DFT results

| Crystal | System | Functional | Remark | Result |
|---|---|---|---|---|
| shorted capacitor of wurtzite Al0.67Sc0.33N (0001) on Pt(111) and under Hf-ended HfN(111) | 8 cation planes thick, ordered alloy with zigzag chains of the rarer cation, fcc Pt and rock-salt HfN strained to fit the film, abrupt single-domain model | r2SCAN+rVV10 | not checked against measurements | up-minus-down polarization difference in n-type SBH, averaged over both electrodes -0.59 eV; ΔE (P_up state minus P_down state) 2.16 J m-2; first-order estimate of the voltage applied to the top electrode for equal stability of both polarities -1.03 V |
| a shorted capacitor of wurtzite Al0.67Sc0.33N (0001) between Ti-ended TiN(111) electrodes | 8 cation planes thick, ordered alloy with zigzag chains of the rarer cation, rock-salt TiN strained to fit the film, abrupt single-domain model, with Ta in place of the metal of the electrode's first plane at its top interface | TASK on r2SCAN+rVV10 geometries | not checked against measurements; the electrode is strained by up to 5.6%; an electrode reconstructed | up-minus-down polarization difference in n-type SBH, averaged over both electrodes -0.15 eV |
| ferroelectric Pca2_1 Hf0.5Zr0.5O2(111) film sandwiched between Ru(0001) electrodes under short-circuit conditions | 6 cation planes thick, ordered alloy, hcp Ru strained to fit the film, abrupt single-domain model, polarization counted from cubic fluorite, with Nb in place of the metal of the electrode's first plane at its top interface | LDA on r2SCAN+rVV10 geometries | not checked against measurements | up-minus-down polarization difference in n-type SBH, averaged over both electrodes 0.00 eV; ΔE (P_up state minus P_down state) 0.19 J m-2 |
| ferroelectric Pca2_1 ZrO2(001) film sandwiched between Mo(110) electrodes under short-circuit conditions | 8 cation planes thick, bcc Mo strained to fit the film, abrupt single-domain model, polarization counted from cubic fluorite, with 1/2 H added for each outermost cation at its top interface | TASK on r2SCAN+rVV10 geometries | not checked against measurements | up-minus-down polarization difference in n-type SBH, averaged over both electrodes -0.11 eV |
| shorted capacitor of wurtzite Al0.67Sc0.33N (0001) on Mo(110) and under Ru(0001) | 8 cation planes thick, ordered alloy with zigzag chains of the rarer cation, bcc Mo and hcp Ru strained to fit the film, abrupt single-domain model | r2SCAN+rVV10 | not checked against measurements | up-minus-down polarization difference in n-type SBH, averaged over both electrodes -0.13 eV; first-order estimate of the voltage applied to the top electrode for equal stability of both polarities 0.27 V |
| shorted FeCAP made of (001)-oriented Pca21 Hf0.5Zr0.5O2 and (111)-oriented, titanium-terminated TiN electrodes | 8 cation planes thick, ordered alloy, rock-salt TiN strained to fit the film, abrupt single-domain model, polarization counted from cubic fluorite, with Al in place of the metal of the electrode's first plane at its top interface | r2SCAN+rVV10 | not checked against measurements; electrons in the film probably pin an interface's barrier | up-minus-down polarization difference in n-type SBH, averaged over both electrodes 0.03 eV |
| ferroelectric Pca2_1 Hf0.5Zr0.5O2(001) film sandwiched between W(110) electrodes under short-circuit conditions | film of 8 cation layers, cation-ordered alloy, lattice-matched bcc W, sharp interfaces and one domain, cubic fluorite as the P = 0 reference, first metal plane of the top electrode made of Nb | TASK on r2SCAN+rVV10 geometries | not checked against measurements | up-minus-down polarization difference in n-type SBH, averaged over both electrodes -0.31 eV |
| wurtzite Al0.67Sc0.33N(0001) thin-film capacitor with its top and bottom Mo(110) electrodes shorted together | 8 cation planes thick, ordered alloy with zigzag chains of the rarer cation, bcc Mo strained to fit the film, abrupt single-domain model, with Al in place of all the outermost cations at its top interface | TASK on r2SCAN+rVV10 geometries | not checked against measurements | up-minus-down polarization difference in n-type SBH, averaged over both electrodes -0.09 eV |